First-principles data

We ran RPBE//rev-vdW-DF2 on the reaction Ru(C2H5)Cp(CO)2* → Ru(C2H4)Cp(CO)2* + H* on Ru(0001) precovered with 1.9 (Cp) per nm² (slab area 1.59 × 10⁻¹⁴ cm² per cell) and found that its energy of the transition state relative to the gas-phase reactant is 1.33 eV and its energy of the transition state less that on the clean surface, both relative to the gas is 0.68 eV.
We ran rev-vdW-DF2 on the reaction NH3* → NH2* + H* on Mo(110) precovered with 1.7 (CH3)3CN per nm² (1.75 nm² cell) (remark: this method missed its lab check on clean surfaces' barriers; any barrier to entering the layer is left out) and found that its energy of the transition state relative to the gas-phase reactant is -0.34 eV.